First-principles data

Pt₄S₅Se₃ [Pm]
functional: HSE06+D3(BJ)
remark: doubtful: it relaxed to a cell whose proportions differ from the given one's by over 8%
energy of formation: -0.5 eV/atom

CsAgMgTe₂ [I4̄m2], ε_[100] = +1.5%, uniaxial
functional: HSE
computed band gap: 2.4 eV